Simulation summary

PBEsol predicts that Mn7Pd9 in I4/mmm (+2.4% biaxial strain in the (110) plane, other dimensions held) (remark: not the ground state) has an average nearest-neighbour interatomic distance of 2.658 Å, a minimum distance from Pd to its nearest neighbors of 2.634 Å and a maximum first-shell bond length around palladium of 3.319 Å.
PET-OMat-S (machine-learned potential) predicts that Ti3WAl2 in P4/mmm has a mean atomic volume of 16 Å³ per atom.
HSE06 gives RbKMg2BiSb in Amm2 a computed band gap Eg of 1.4 eV.
r²SCAN gives TaMoNi12Ga2 in I4/mmm a ρ of 10.17 g/cm3, an average nearest-neighbour interatomic distance of 2.515 Å, a lattice parameter along the a axis of 5.069 Å, a c of 14.24 Å and a mean distance d_avg of the 12 nearest atoms from the Mo site of 2.524 Å.